First-principles data

## m-ZrO2(-111), clean surface, etch step (*F)3(*O)2(*OH)ZrF → the surface without it + ZrF4(g) (ZrF4 leaving; once the site has reacted with 4 HF), 1.33 nm² surface cell
r²SCAN+rVV10 results
ZPVE correction to the reaction energy to the isolated products: -0.04 eV

## AlOF in amorphous form, ligand transfer F* + Hacac → acac* + HF, which hands acac to a top Al atom (originally bonded to 4 F and 2 O), 1.39 nm² surface cell
r²SCAN+rVV10 results
remark: one site of one small amorphous model; other bonds change too; the product has a lower form; the starting site has a lower form
zero-point vibrational energy correction to the overall reaction energy, separated reactants to separated products: -0.09 eV